| formula | case | functional | remark | average Born effective charge of Sc [e] | average Born effective charge of Zr [e] | average Born effective charge of O [e] |
|---|---|---|---|---|---|---|
| polar orthorhombic (Pca21) ZrO2 with Sc on 12.5% of the cation sites and compensating vacancies on 3.12% of the O sites | (001) growth plane, +2% biaxial strain, disorder represented by a single quasi-random Zr28Sc4O62 supercell | r2SCAN+rVV10 | the polar phase is strongly distorted | 3.95 | 5.31 | -2.65 |